Computed values

When rhombohedral SrAl2TiO6 (space group R32, rhombohedral) is calculated with rigid-ion Morse (force field) (remark: without LO-TO splitting), the top optical phonon is 868 cm-1. We ran HSE06 on tetragonal Pb2SnTiO6 (space group P4mm, tetragonal) (initial structure: P4mm) and found that its calculated band gap is 3.49 eV.